{"compound": "a-InGaZnO4 (cooling rate 3 K/ps)", "system": "Ga atom (neighbours O at 1.83, 1.86, 1.87 and 1.90 Å; nearest metal Zn at 3.16 Å; 2.92 Å from the defect) at interstitial H (charge +1; as a hydroxyl; nearest metals Ga at 2.4 Å, In at 2.6 Å, Zn at 2.7 Å, Zn at 2.7 Å and Ga at 2.9 Å)", "method": "DFT-r2SCAN", "remark": "not checked against measurements; a learned potential made the glass; without the cell's charged background, about 0.2 eV higher per unit of positive charge; with the core hole its sign may differ", "initial-state Ga 1s binding-energy shift (relative to its element's mean in the defect-free film) [eV]": 0.08, "initial-state Ga 1s binding-energy shift (relative to the same atom without the defect) [eV]": -0.57}
{"compound": "a-In–Ga–Zn–O with cation ratio In:Ga:Zn = 1:1:4", "system": "In atom (neighbours O at 2.04, 2.15, 2.16, 2.23 and 2.38 Å; nearest metal Zn at 3.08 Å; 2.85 Å from the defect) at interstitial H (charge +1; as a hydroxyl; nearest metals In at 2.5 Å, Zn at 2.5 Å, Zn at 2.5 Å, Zn at 2.7 Å and In at 2.8 Å)", "method": "DFT-r2SCAN", "remark": "not checked against measurements; a learned potential made the glass; includes a lasting rearrangement of the glass; without the cell's charged background, about 0.2 eV higher per unit of positive charge; with the core hole its sign may differ", "initial-state In 1s binding-energy shift (relative to its element's mean in the defect-free film) [eV]": 0.11, "initial-state In 1s binding-energy shift (relative to the same atom without the defect) [eV]": 0.40}
{"compound": "MoO2Cl on (110)-oriented tetragonal MoSi2 with a mixed Mo/Si terminating layer", "method": "optB88-vdW//rev-vdW-DF2", "remark": "the same calculation in rev-vdW-DF2 missed its lab check", "adsorption energy (negative if bound) [eV]": -4.44, "formation energy (against Mo(s), HCl(g), H2O(g) and H2(g)) [eV]": -2.98}
{"compound": "monoclinic hafnium dioxide", "space_group": "P2_1/c", "system": "rhenium substituting for hafnium (Re_Hf), ground-state structure at each charge state q", "method": "DFT-r2SCAN", "remark": "the supercell may bias an open shell's anisotropy; not checked against measurements", "lowest principal value of the elastic dipole (positive if it expands the crystal) (charge 0) [eV]": -7.0, "middle principal value of the elastic dipole (positive if it expands the crystal) (charge 0) [eV]": 0.1, "highest principal value of the elastic dipole (positive if it expands the crystal) (charge 0) [eV]": 4.3}